First-principles data

A thin (010)-oriented layer of Y3FeAg (~8 Å thick, indexed on the ordered crystal's axes) was studied in PBEsol+DMFT, where its largest lasting moment of a d shell in the paramagnet equals 0.297 μB, its largest instantaneous moment of a d shell equals 1.791 μB and its mass enhancement of the quasiparticles equals 1.108.
Neutral V(P) (site 2 of 2) in MgMn2P2O8F2 (P1, triclinic) (supercell size: 30 atoms) was studied in PBEsol+DMFT, where its largest lasting moment of a d shell in the paramagnet equals 3.948 μB and its largest instantaneous moment of a d shell equals 4.034 μB.
FePt2Au (R-3m, rhombohedral) was studied in PBEsol+DMFT, where its largest lasting moment of a d shell in the paramagnet equals 2.753 μB and its largest instantaneous moment of a d shell equals 2.916 μB.
Within PBEsol+DMFT, the (010) surface of TiTa2Se4 (C2/m, monoclinic) (film thickness 8.5 Å) is found to have a largest lasting moment of a d shell in the paramagnet of 1.157 μB, a largest instantaneous moment of a d shell of 1.799 μB and a mass enhancement of the quasiparticles of 1.747.
The (100) surface of Ba2CoB2O6 (C2/m, monoclinic) (film thickness 4.2 Å) was studied in PBEsol+DMFT (remark: not the ground state), where its largest lasting moment of a d shell in the paramagnet equals 2.882 μB and its largest instantaneous moment of a d shell equals 2.911 μB.
Within PBEsol+DMFT, manganese(II) diarsenate (C2/m, monoclinic) (remark: not the ground state) is found to have a largest lasting moment of a d shell in the paramagnet of 4.866 μB and a largest instantaneous moment of a d shell of 4.880 μB.
The (100) surface of TlFeSe2 (C2/m, monoclinic) (film thickness 5.1 Å) was studied in PBEsol+DMFT, where its largest lasting moment of a d shell in the paramagnet equals 1.171 μB, its largest instantaneous moment of a d shell equals 2.104 μB and its mass enhancement of the quasiparticles equals 2.452.
VWAl (P3m1, trigonal) was studied in PBEsol+DMFT, where its largest lasting moment of a d shell in the paramagnet equals 0.139 μB, its largest instantaneous moment of a d shell equals 1.812 μB and its mass enhancement of the quasiparticles equals 1.177.